First-principles data

## K<sub>2</sub>NiO<sub>2</sub> in I4/mmm
HSE06 hybrid DFT results
calculated band-gap energy: 3.98 eV

## C<sub>24</sub>H<sub>20</sub>Cl<sub>2</sub>N<sub>4</sub> in P-1
r2SCAN+rVV10 results
calculated band-gap energy: 2.53 eV